diamond-cubic germanium [Fd-3m, #227], Ga on a lattice site complexed with Ga on a lattice site, N↑ − N↓ equivalent to 1 μB at q = -1 and 0 μB at q = -2; DFT-HSE06 (remark: the pair isn't bound at some charges; such values missed their lab check); effective vibrational quantum ħΩ at charge -1 along the generalized coordinate Q between charge states -1 and -2: 15 meV; lattice relaxation energy in charge state -2, starting from the relaxed structure of charge state -1: 0.15 eV; Huang-Rhys parameter for charge state -2, from the relaxed geometry of charge state -1: 7.5; effective vibrational quantum ħΩ at charge -2 along the generalized coordinate Q between charge states -1 and -2: 20 meV; emission bandwidth at 0 K for electron capture by a center of charge -1: 0.13 eV
beta-gallia, Sr-for-Ga substitution, 6-fold O-coordinated Ga site, mean distance 2.00 Å, total magnetic moment 2 μB for q = +1 and 1 μB for q = 0, metastable configuration for q = 0; DFT-HSE06 (remark: the same atoms are lower as another defect; such values missed their lab check); effective vibrational quantum ħΩ at charge +1 along the generalized coordinate Q between charge states +1 and 0: 32 meV; lattice relaxation energy in charge state 0, starting from the relaxed structure of charge state +1: 1.29 eV; Huang-Rhys parameter for charge state 0, from the relaxed geometry of charge state +1: 30; effective vibrational quantum ħΩ at charge 0 along the generalized coordinate Q between charge states +1 and 0: 38 meV
rutile TiO2 [P42/mnm], Y on Ti's site, net spin 1 μB at charge 0 and 0 μB at charge -1; HISS (remark: depends on the cell's size; such values missed their lab check); effective vibrational quantum ħΩ at charge 0 along the generalized coordinate Q between charge states 0 and -1: 38 meV; lattice relaxation energy in charge state -1, starting from the relaxed structure of charge state 0: 1.59 eV; Huang-Rhys parameter for charge state -1, from the relaxed geometry of charge state 0: 35; effective vibrational quantum ħΩ at charge -1 along the generalized coordinate Q between charge states 0 and -1: 41 meV; emission bandwidth at 0 K for electron capture by a center of charge 0: 0.62 eV
CuAu-type In0.5Ga0.5As, Pd-for-Ga substitution, N↑ − N↓ equivalent to 1 μB at q = 0 and 0 μB at q = -1; DFT-r2SCAN (remark: one charge would lose its carrier to a band; such values missed their lab check); effective vibrational quantum ħΩ at charge 0 along the generalized coordinate Q between charge states 0 and -1: 8 meV; lattice relaxation energy in charge state -1, starting from the relaxed structure of charge state 0: 0.10 eV; Huang-Rhys parameter for charge state -1, from the relaxed geometry of charge state 0: 11; effective vibrational quantum ħΩ at charge -1 along the generalized coordinate Q between charge states 0 and -1: 8 meV
sphalerite (zinc(II) sulfide), N-for-S substitution, N↑ − N↓ equivalent to 1 μB at q = 0 and 0 μB at q = -1; HISS (remark: one vibration describes it poorly; such values missed their lab check); effective vibrational quantum ħΩ at charge 0 along the generalized coordinate Q between charge states 0 and -1: 12 meV; Huang-Rhys parameter for charge state -1, from the relaxed geometry of charge state 0: 53; effective vibrational quantum ħΩ at charge -1 along the generalized coordinate Q between charge states 0 and -1: 39 meV; emission bandwidth at 0 K for electron capture by a center of charge 0: 0.31 eV
HfZrO4 [Pc], Si on Hf's site, net spin 1 μB at charge +1 and 0 μB at charge 0; DFT-HSE06 (remark: it has rearranged away from the named sites; such values missed their lab check); effective vibrational quantum ħΩ at charge +1 along the generalized coordinate Q between charge states +1 and 0: 29 meV; lattice relaxation energy in charge state 0, starting from the relaxed structure of charge state +1: 1.60 eV; Huang-Rhys parameter for charge state 0, from the relaxed geometry of charge state +1: 49; effective vibrational quantum ħΩ at charge 0 along the generalized coordinate Q between charge states +1 and 0: 29 meV; emission bandwidth at 0 K for electron capture by a center of charge +1: 0.61 eV
c-elemental silicon, Al on a lattice site complexed with B on a lattice site, N↑ − N↓ equivalent to 0 μB at q = 0 and 1 μB at q = -1; HISS (remark: such values missed their lab check); effective vibrational quantum ħΩ at charge 0 along the generalized coordinate Q between charge states 0 and -1: 19 meV; lattice relaxation energy in charge state -1, starting from the relaxed structure of charge state 0: 0.49 eV; Huang-Rhys parameter for charge state -1, from the relaxed geometry of charge state 0: 15; effective vibrational quantum ħΩ at charge -1 along the generalized coordinate Q between charge states 0 and -1: 32 meV; emission bandwidth at 0 K for electron capture by a center of charge 0: 0.23 eV
beta-trisilicon tetranitride, C-for-Si substitution complexed with a Hf-for-Si substitution, total spin moment of 1 μB in the +1 charge state and 0 μB in the 0 charge state, with a metastable structure in the 0 charge state; DFT-r2SCAN (remark: such values missed their lab check); effective vibrational quantum ħΩ at charge +1 along the generalized coordinate Q between charge states +1 and 0: 37 meV; lattice relaxation energy in charge state 0, starting from the relaxed structure of charge state +1: 0.92 eV; Huang-Rhys parameter for charge state 0, from the relaxed geometry of charge state +1: 19; effective vibrational quantum ħΩ at charge 0 along the generalized coordinate Q between charge states +1 and 0: 40 meV; emission bandwidth at 0 K for electron capture by a center of charge +1: 0.56 eV